Calculated properties

At the DFT-r2SCAN level, Ce2CuGa3 (P3m1) (remark: the magnetic order is undecided) shows a largest atomic moment of 0.99 μB, a magnetisation of 0.00 T, a size of the spin polarisation at Fermi level of 0.00 % and a lead of parallel spins over the best other order of -3 meV per magnetic atom. According to DFT-PBEsol, A15 Nb3Sb(211) has a surface energy of 2.2 J/m2. At the DFT-r2SCAN level, Hf2Ga3Al(151) (Cmmm, orthorhombic) shows a work function of 4.1 eV. At the DFT-r2SCAN level, Nb7Rh (R-3m, rhombohedral) shows a density of 8.99 g/cm³, an energy above competing phases of 14 meV/atom, a cohesive energy of 6.47 eV/atom and a states at Fermi level of 0.74 per eV per atom. At the the study of a defect (r2SCAN+rVV10, against HSE06's band edges) level, Si at an interstitial site in In2AlSb3 (I-4m2, tetragonal) shows a defect's formation energy in mid-gap, under the growth that favours it of 3.08 eV and an interstitial's formation energy in mid-gap, from its element of 3.08 eV. At the DFT-r2SCAN level, Zn5Al2S8 (I-4m2) shows a density of 3.52 g/cm³, an energy above competing phases of 28 meV/atom and a cohesive energy of 3.60 eV/atom. According to r2SCAN+U, BiZnVO5 (P21/c) has a formation energy of -1.9 eV/atom. According to DFT-r2SCAN, ErFe5Al7(010) (Imm2, orthorhombic) has a surface energy of 1.8 J/m2. According to DFT-r2SCAN, Ar at an interstitial site in Mn2FeGe3 (Cmmm, orthorhombic) has a binding energy of one added Ar atom of -4.59 eV, a volume that one added Ar atom takes up of 15.7 Å³ and a change of the cell's net moment with one Ar atom added of 1.6 μB. At the r2SCAN+U level, marinite Li2Fe(SO4)2 shows a calculated band gap of 3.5 eV. At the DFT-r2SCAN level, HoZrN2 (R-3m, rhombohedral) shows a density of 9.09 g/cm³, an energy above competing phases of -7 meV/atom and a states at Fermi level of 0.23 per eV per atom. At the r2SCAN+rVV10 level, SrGaSnH (P3m1, trigonal) shows a shear modulus of 36 GPa and a Young's modulus of 86 GPa.